## SnSi7 (P-4m2), on the lattice of GeSi7
r2SCAN results
⟨dNN⟩: 2.345 Å
mean Sn-site bond distance (CN = 4): 2.494 Å

## ordered Mg0.5Cd0.5B2 (Pmma, No. 51)
PBEsol results
volume: 10.1 Å³/atom

## FeCoPtAu5 (Pmm2, No. 25)
EAM (force field) results
lowest q = 0 optical phonon frequency ν_opt (minus sign if imaginary): 63.39 cm^-1

## C4H5N3Se (P-1, No. 2), on the lattice of C4H5N3S
LDA results
calculated direct band gap: 3.210 eV

## Ti5Cu3Ru2 (P3m1, No. 156), on the lattice of Ti5Cu3Al2
r2SCAN results
mean density of states in a window of roughly ±0.2 eV centred on EF: 1.013 states/eV per atom

## VPt4Si5 (P3m1), +0.8% biaxial strain in the (0001) plane
r2SCAN+SOC results
mean density of states in a window of roughly ±0.2 eV centred on EF: 0.339 states/eV per atom
strain energy: 1.971 meV per atom
mean in-plane normal stress in the tension-positive convention: 2.497 GPa

## Nb2VAu2 (I4/mmm, No. 139)
HSE06 results
mean density of states in a window of roughly ±0.2 eV centred on EF: 0.589 states/eV per atom

## C2H6N4Se2 (P21/c, No. 14), at 3 GPa
LDA results
direction-averaged hole mass mh (harmonic mean): 1.208 m_0

## η-Cu2In
r2SCAN results
lattice constant a: 4.416 Å
lattice parameter c: 5.297 Å
crystallographic density Dx: 8.981 g cm⁻³
⟨dNN⟩: 2.583 Å
measured: a = 4.278, c = 5.249 Å (Ni2In type)

## MnTe5 (Cmmm)
LDA results
remark: not the ground state; doubtful: it includes the strain energy of another functional's geometry
E_form: 0.09 eV atom⁻¹

## Ti4Ni5Ga (P4/mmm, No. 123)
HSE12 results
calculated band gap Eg: 0.00 eV

## KZnCl3 (Pm-3m, No. 221)
HSE06 results
E_form: -1.56 eV atom⁻¹

## NbAg3 (P4/nmm, No. 129)
revTPSS results
remark: doubtful: it includes the strain energy of another functional's geometry
E_form: 0.06 eV atom⁻¹

## Mg3CdN2O (P4/mmm, No. 123)
HSE06 results
calculated band gap Eg: 0.45 eV

## HfIr (P4/mmm)
mBEEF results
volume: 16.6 Å³/atom

## Hf4MoN4 (I4/m, No. 87), on the lattice of Hf4ZrN4
HSE06 results
mean density of states in a window of roughly ±0.2 eV centred on EF: 0.190 states/eV per atom

## CsFeI3 (P63/mmc, No. 194), spins alternating (0001) planes
HSE06 results
lattice constant a: 8.300 Å
lattice parameter c: 6.903 Å
crystallographic density Dx: 4.593 g cm⁻³
⟨dNN⟩: 3.119 Å

## Bi3S3O2 (I4/mmm, No. 139)
rev-vdW-DF2 results
E_form: -0.88 eV atom⁻¹

## Cr3Ni (Pm-3n, No. 223)
r2SCAN+rVV10 results
calculated band gap Eg: 0.00 eV

## CrMo3C2N2 (P-6m2, No. 187)
MACE-MPA-0 (machine-learned potential) results
lowest q = 0 optical phonon frequency ν_opt (minus sign if imaginary): 95.88 cm^-1

## Ni3Sb (I4/mmm)
PBEsol results
E_form: -0.16 eV atom⁻¹
measured: Ni3Sb (δ, Pmmn): formation enthalpy = -75.3 kJ/mol

## Mg2Al2S3Te2 (P-3m1, No. 164)
r2SCAN+D3(BJ) results
direction-averaged hole mass mh (harmonic mean): 0.366 m_0

## Ba2TiOS3 (Immm)
SevenNet-0+D3(BJ) (machine-learned potential) results
volume: 22.2 Å³/atom

## AgRbLi2Te2 (P4mm, No. 99)
PBEsol results
lowest q = 0 optical phonon frequency ν_opt (minus sign if imaginary): 45.58 cm^-1

## GdNi2P2 (I4/mmm, No. 139)
HSE06 results
mean density of states in a window of roughly ±0.2 eV centred on EF: 0.218 states/eV per atom
spin polarisation of the electronic states near the Fermi level: 6.20 %
largest atomic spin magnetic moment: 6.886 Bohr magnetons

## In6GaAs6Sb (R3m, No. 160)
PET-OMAD-S (machine-learned potential) results
E_form: -0.17 eV atom⁻¹

## ordered SnS1.5Se0.5 (P-1, No. 2), -1.2% biaxial strain in the (001) plane
r2SCAN+D3(BJ) results
longest Se bond length in the first coordination shell: 2.690 Å
strain perpendicular to the (001) plane: 0.581 %

## FeCo4Ni8 (C2/m), at 8 GPa
HSE12 results
calculated band gap Eg: 0.00 eV

## Mo3AlC2 (P63/mmc), on the lattice of Mo3GaC2
PET-OMat-S (machine-learned potential) results
C44: 130.9 GPa
Poisson's ratio (Hill): 0.275
polycrystalline longitudinal sound velocity: 6.830 km s⁻¹
S-wave velocity of the polycrystalline material: 3.807 km s⁻¹
Debye temperature from elastic constants: 544.5 K

## VNb5Sn2 (P-4m2, No. 115), +0.8% biaxial strain in the (100) plane
r2SCAN results
lattice parameter c: 5.308 Å
crystallographic density Dx: 8.581 g cm⁻³

## TiAg2Al (P4/mmm)
PBEsol results
volume: 16.2 Å³/atom

## YPt2Sb (P63/mmc, No. 194)
PET-OMat-S (machine-learned potential) results
E_form: -0.95 eV atom⁻¹